First-principles data

At the r²SCAN level, Ga$_4$Sb$_3$PS$_4$ (space group Cm, no. 8) (remark: doubtful) shows a hole mass (harmonic mean over directions) of 0.509 m_e.
According to r²SCAN, Al$_2$CuAgS$_4$ (space group I-42m, no. 121) ((001) biaxial strain, ε = +0.5%) has a hole mass (harmonic mean over directions) of 0.710 m_e, an energy relative to the unstrained cell of 0.263 meV/atom and a mean in-plane stress, positive in tension of 0.457 GPa.
At the WC level, vacancy-ordered double perovskite Cs2SnCl6 (space group Fm-3m) (remark: doubtful) shows a hole mass (harmonic mean over directions) of 1.415 m_e.
At the r2SCAN+D3(BJ) level, C$_{14}$H$_{12}$F$_{12}$I$_2$N$_2$ (space group P-1, no. 2) (under 2 GPa pressure) (remark: doubtful) shows a hole mass (harmonic mean over directions) of 4.082 m_e.